Calculated properties

GGA-PBE gives a Pd-on-Co substitution (Pd<sub>Co</sub>) in RhCo (P-6m2) (doped with 8.33% palladium) a lattice constant a of 2.665 angstrom, a lattice parameter c of 4.237 angstrom, an average distance from the impurity site to the 12 nearest atoms of 2.683 angstrom and a per-atom volume change ΔV/V<sub>0</sub> of 1.341 %.

MEAM (force field) predicts that Mn (elemental manganese) (Fm-3m) has a G<sub>VRH</sub> of 39.65 GPa, a modulus of elasticity (Hill average) of 108.5 GPa, an elastic constant C<sub>11</sub> of 162.6 GPa, an elastic constant C<sub>12</sub> of 123.2 GPa, an elastic constant C<sub>44</sub> of 63.07 GPa and a Poisson's ratio (Voigt–Reuss–Hill average) of 0.367. When Mn (I-43m) is measured, the shear modulus is 76 GPa and the Young's modulus is 200 GPa (293 K). When Mn (cubic) is measured, the Poisson's ratio is 0.24.

GGA-PBEsol gives HfZr2O6 (C2) a cell volume per atom of 24.9 Å^3/atom.

Stillinger-Weber (force field) gives Cd<sub>3</sub>Zn<sub>2</sub>S<sub>2</sub>Se<sub>3</sub> (Cm) a B<sub>0</sub> of 65 GPa.